First-principles data

Calculations on CoCp(CO)2 adsorbed on bare α-quartz SiO2(0001), closed by siloxane bridges (adsorbed without dissociation, 0.70/nm²) with RPBE-D3//r²SCAN+rVV10 (remark: not checked against measurements) yield an adsorption energy (negative if bound) of -0.51 eV.
With RPBE-D3//r²SCAN+rVV10, we obtain for pyridine adsorbed on hydroxylated monoclinic HfO2(001), with 7.6 bridging OH per nm² (adsorbed without dissociation, 0.95/nm²) (remark: not checked against measurements) an adsorption energy (negative if bound) of -0.82 eV.
Calculations on SiH$_{4}$ on Si(100)-(2×1) with each dimer atom capped by a single H (adsorbed without dissociation, 0.85/nm²) with r²SCAN+rVV10 in VASP (remark: not checked against measurements) yield an adsorption energy (negative if bound) of -0.20 eV.
Calculations on SiH$_{3}$(NiPr$_{2}$) on an a-Al$_{2}$O$_{3}$ slab with a surface density of 7.2 F per nm² (adsorbed without dissociation, 0.90/nm²) with r²SCAN+rVV10 (remark: not checked against measurements; one small patch, and a learned potential made the glass; the surface is metastable, as it has a lower form; a bond of the surface opens) yield an adsorption energy (negative if bound) of -1.28 eV.